Computed values

According to RPBE on rescaled r2SCAN geometries, cleavage through a sheet of Li on Mo sites in the (100) plane of Mo (space group Im-3m) (2.52 Li per nm² or 1 per 4 primitive cells of the plane, neutral cell, cut between atomic planes 1.58 Å apart) (remark: not checked against measurements; may be of another magnetic state) has a relaxed W_sep (total for the two surfaces) of 5.04 J m⁻².

According to r2SCAN+rVV10 on r2SCAN geometries, cleavage through a sheet of interstitial H in the (111) plane of Rh (space group Fm-3m) (8.0 H per nm² or 1 per 2 primitive cells of the plane, neutral cell, cut between atomic planes 2.19 Å apart) (remark: not checked against measurements) has a relaxed W_sep (total for the two surfaces) of 4.27 J m⁻².

At the RPBE on rescaled r2SCAN geometries level, (111) cleavage with Nb replacing Ir atoms at the fracture plane in cubic iridium (space group #225) (Γ_Nb = 3.91 nm⁻² (1 per 4 primitive 2D cells), cell charge q = 0, cleaved between atomic planes spaced by 2.22 Å) (remark: not checked against measurements) shows a relaxed W_sep (total for the two surfaces) of 4.34 J m⁻².

According to PBEsol on rescaled r2SCAN geometries, brittle cleavage parallel to the (111) crystallographic plane of cubic iron monoaluminide (space group #221) (complementary Fe- and Al-terminated surfaces, initial interplanar distance 0.82 Å at the cleavage plane) (remark: not checked against measurements) has a relaxed work of separation W_sep in the 1×1 surface cell (both surfaces combined) of 6.61 J m⁻², an unrelaxed work of separation (both surfaces combined) of 6.85 J m⁻² and a critical stress σ_c for rigid cleavage, estimated at the r²SCAN peak-stress opening of 38.1 GPa.

At the RPBE on rescaled PBEsol geometries level, (100) cleavage with Sb replacing Fe atoms at the fracture plane in cubic elemental iron (space group #229) (Γ_Sb = 3.22 nm⁻² (1 per 4 primitive 2D cells), cell charge q = 0, cleaved between atomic planes spaced by 1.39 Å) (remark: not checked against measurements) shows a relaxed W_sep (total for the two surfaces) of 3.24 J m⁻².

According to HSE06 on r2SCAN geometries, brittle cleavage parallel to the (0001) crystallographic plane of hexagonal aluminium nitride (space group #186) (wurtzite structure, non-planar stepped cut through a 6.21 by 6.21 Å in-plane cell, included angle 60°) (remark: not checked against measurements; may be of another magnetic state; may depend on the slab's thickness) has a relaxed work of separation W_sep for the lowest-energy structure found with r2SCAN (both surfaces combined) of 5.90 J m⁻².